Calculated properties

Crystal, Space group, Case, Method, Remark, Result
Ti3Si2, P4/mbm, "neutral O interstitial, 30-atom cell", r2SCAN meta-GGA, -, N(E) within ~0.4 eV of EF 0.575 states/eV per atom
YCu2Ga2, P4/nmm, -, BEEF-vdW, -, N(E) within ~0.4 eV of EF 0.478 states/eV per atom
HfTe2, P63mc, "neutral interstitial Hf (Hf_{i}), 24-atom host supercell", HSE06+D3(BJ), -, N(E) within ~0.4 eV of EF 0.341 states/eV per atom
Ir5Co3, Cmmm, -, r2SCAN meta-GGA, -, N(E) within ~0.4 eV of EF 1.098 states/eV per atom; spin polarization near EF -16.31 %; maximum local spin moment 1.990 Bohr magnetons
Y3Fe8Ni, R-3m, "neutral Y monovacancy (V_{Y}) (16-fold site), 36-atom host supercell", HSE06 hybrid DFT, -, N(E) within ~0.4 eV of EF 0.455 states/eV per atom; spin polarization near EF -40.24 %; total spin magnetic moment of the cell 59.73 Bohr magnetons; maximum local spin moment 2.960 Bohr magnetons
Ti2AgAl3, C2/m, -, r2SCAN meta-GGA, -, N(E) within ~0.4 eV of EF 0.480 states/eV per atom
half-Heusler ZrNiBi, -, -, DFT (PBEsol), -, N(E) within ~0.4 eV of EF 0.732 states/eV per atom; GH 45.02 GPa; isotropic Young's modulus in the Voigt–Reuss–Hill (VRH) scheme 119.6 GPa; elastic stiffness constant C11 204.5 GPa; elastic stiffness constant C12 71.75 GPa; elastic stiffness constant C44 34.56 GPa
Hf2Ru6B, Fm-3m, -, r2SCAN+D3(BJ)-ATM, -, N(E) within ~0.4 eV of EF 1.044 states/eV per atom
La3Y3ScSe8, R-3m, "neutral Y-on-La antisite, 30-atom cell", r2SCAN meta-GGA, -, N(E) within ~0.4 eV of EF 0.513 states/eV per atom
La3Ir, Pnma, -, DFT (PBEsol), -, N(E) within ~0.4 eV of EF 1.159 states/eV per atom
FeCo2, R3m, "Al substituting for Co (16-fold site), 1 in 16", DFT (PBEsol), -, N(E) within ~0.4 eV of EF 1.114 states/eV per atom; spin polarization near EF -43.13 %; total spin magnetic moment of the cell 41.29 Bohr magnetons; maximum local spin moment 2.755 Bohr magnetons
BaHf3N4, P63/mmc, -, HSE06 hybrid DFT, -, N(E) within ~0.4 eV of EF 0.226 states/eV per atom
CuCr5Se8, I-4m2, -, HSE06 hybrid DFT, -, N(E) within ~0.4 eV of EF 0.175 states/eV per atom; spin polarization near EF 71.17 %; maximum local spin moment 3.501 Bohr magnetons
CoAl12, Im-3, -, optPBE-vdW, -, N(E) within ~0.4 eV of EF 0.393 states/eV per atom
RuZn6, Fm-3m, "In substitutional on Zn (In_{Zn}), 1 out of 24", HSE06 hybrid DFT, -, N(E) within ~0.4 eV of EF 0.302 states/eV per atom
Ni4Cu3Zn, I4/mmm, -, r2SCAN+SOC, -, N(E) within ~0.4 eV of EF 1.295 states/eV per atom
SrZn3Sb3, R-3, "Ga substitutional on Sb (Ga_{Sb}), 1 out of 12", r2SCAN meta-GGA, -, N(E) within ~0.4 eV of EF 0.272 states/eV per atom
NiTeS2, R-3m, -, TASK, -, N(E) within ~0.4 eV of EF 0.697 states/eV per atom
Sr2GaAl7, P-4m2, -, HSE06 hybrid DFT, -, N(E) within ~0.4 eV of EF 0.211 states/eV per atom
CsCl-type PdIn, -, -, rev-vdW-DF2, -, N(E) within ~0.4 eV of EF 0.348 states/eV per atom
AlB2NSb2, Cm, -, DFT (PBEsol), "doubtful: the average over energy may be far from the value at the Fermi level itself, and can even change the other way", N(E) within ~0.4 eV of EF 0.111 states/eV per atom
TaNiSi, F-43m, -, mBEEF, -, N(E) within ~0.4 eV of EF 0.728 states/eV per atom
Ni2AlP, P21/c, -, r2SCAN+rVV10, -, N(E) within ~0.4 eV of EF 0.293 states/eV per atom
CaLaPd4Ge2, P-6m2, -, r2SCAN+SOC, -, N(E) within ~0.4 eV of EF 0.533 states/eV per atom